Calculated properties

Q: What does r2SCAN+rVV10 give for GaAsSe3 (space group P3m1)?
A: The volumetric mass density is 5.20 g/cm3, the E_compound − E_competing phases is 66 meV per atom and the cohesive energy (E_coh) is 3.19 eV/atom.

Q: What does r2SCAN give for triclinic RbTiO3 (space group No. 2)?
A: The volumetric mass density is 3.82 g/cm3, the E_compound − E_competing phases is 47 meV per atom and the cohesive energy (E_coh) is 5.36 eV/atom.

Q: What does r2SCAN+rVV10 give for rhombohedral BaSc6In7Te14 (space group No. 148)?
A: The volumetric mass density is 5.72 g/cm3, the cohesive energy (E_coh) is 3.89 eV/atom and the DOS at the Fermi level is 0.08 per eV per atom.

Task: estimate the r2SCAN+rVV10 result for rhombohedral PbSnP4N8 (space group No. 160).
Answer: volumetric mass density 4.82 g/cm3, E_compound − E_competing phases 5 meV per atom and cohesive energy (E_coh) 4.74 eV/atom